Computed values

Task: estimate the r2SCAN result for a Ga atom (bonded to 4 O; to 5 O without the defect; 2.28 Å from the defect) at an O vacancy (charge +2; the missing O was bonded to 2 Ga and 1 Zn; nearest metals Ga at 2.3 Å, Zn at 2.3 Å, Ga at 2.4 Å, Ga at 3.1 Å and Ga at 3.4 Å) in amorphous gallium-zinc oxide (2:1 Ga:Zn) (remark: not checked against measurements; a learned potential made the glass; without the cell's charged background, about 0.2 eV higher per unit of positive charge; with the core hole its sign may differ).
Answer: initial-state Ga 1s binding-energy shift (relative to its element's mean in the defect-free film) 0.50 eV and initial-state Ga 1s binding-energy shift (relative to the same atom without the defect) 0.59 eV

Q: What does r2SCAN give for a Ga atom (neighbours O at 1.87, 1.88, 1.89 and 2.09 Å; H at 1.63 Å; nearest metal Ga at 2.65 Å; 1.63 Å from the defect) at an O vacancy holding one H (charge -1; as H on metal; the missing O was bonded to 2 Ga and 2 Zn; nearest metals Zn at 1.6 Å, Ga at 1.8 Å, Ga at 2.1 Å, Zn at 2.2 Å and Ga at 3.2 Å) in amorphous Ga-Zn oxide (Ga:Zn = 5:1) (remark: not checked against measurements; a learned potential made the glass; metals trap two of the electrons; without the cell's charged background, about 0.2 eV higher per unit of positive charge; with the core hole its sign may differ)?
A: The initial-state Ga 1s binding-energy shift (relative to its element's mean in the defect-free film) is -0.09 eV and the initial-state Ga 1s binding-energy shift (relative to the same atom without the defect) is -0.07 eV.

Q: What does r2SCAN give for a Ga atom (bonded to 5 O; 2.92 Å from the defect) at an O vacancy holding one H (charge -1; as H on metal; the missing O was bonded to 3 Ga; nearest metals Ga at 1.5 Å, Ga at 1.7 Å, Ga at 2.0 Å, Ga at 3.1 Å and Ga at 3.3 Å) in amorphous Ga₂O₃ (a-Ga₂O₃) (remark: not checked against measurements; a learned potential made the glass; metals trap two of the electrons; without the cell's charged background, about 0.2 eV higher per unit of positive charge; with the core hole its sign may differ)?
A: The initial-state Ga 1s binding-energy shift (relative to its element's mean in the defect-free film) is 0.14 eV and the initial-state Ga 1s binding-energy shift (relative to the same atom without the defect) is -0.03 eV.

Q: What does r2SCAN give for a Ga atom (bonded to 4 O; 3.93 Å from the defect) at an O vacancy holding one H (charge -1; as H on metal; the missing O was bonded to 2 In and 2 Ga; nearest metals In at 1.8 Å, Ga at 2.0 Å, In at 2.1 Å, Ga at 2.5 Å and Ga at 3.7 Å) in amorphous indium-gallium oxide (1:2 In:Ga) (remark: not checked against measurements; a learned potential made the glass; metals trap two of the electrons, and in HSE06 such forms are almost never as stable as charge +1; without the cell's charged background, about 0.2 eV higher per unit of positive charge; with the core hole its sign may differ)?
A: The initial-state Ga 1s binding-energy shift (relative to its element's mean in the defect-free film) is -0.07 eV and the initial-state Ga 1s binding-energy shift (relative to the same atom without the defect) is 0.11 eV.

Task: estimate the r2SCAN result for a Ga atom (bonded to 4 O; 2.32 Å from the defect) at interstitial H (charge +1; as a hydroxyl; nearest metals Ga at 2.3 Å, Ga at 2.6 Å, In at 2.7 Å, Zn at 3.0 Å and Ga at 3.2 Å) in amorphous In-Ga-Zn-O (In:Ga:Zn = 1:4:1) (remark: not checked against measurements; a learned potential made the glass; without the cell's charged background, about 0.2 eV higher per unit of positive charge; with the core hole its sign may differ).
Answer: initial-state Ga 1s binding-energy shift (relative to its element's mean in the defect-free film) 0.63 eV and initial-state Ga 1s binding-energy shift (relative to the same atom without the defect) 0.49 eV

Task: estimate the r2SCAN result for a Ga atom (bonded to 4 O; 3.41 Å from the defect) at an O vacancy holding one H (charge +1; as H on metal; the missing O was bonded to 3 Ga; nearest metals Ga at 1.7 Å, Ga at 2.1 Å, Ga at 2.2 Å, Ga at 3.4 Å and Ga at 3.6 Å) in amorphous In-Ga oxide (In:Ga = 1:5) (remark: not checked against measurements; a learned potential made the glass; the structure isn't a minimum in HSE06; without the cell's charged background, about 0.2 eV higher per unit of positive charge; with the core hole its sign may differ).
Answer: initial-state Ga 1s binding-energy shift (relative to its element's mean in the defect-free film) -0.11 eV and initial-state Ga 1s binding-energy shift (relative to the same atom without the defect) 0.35 eV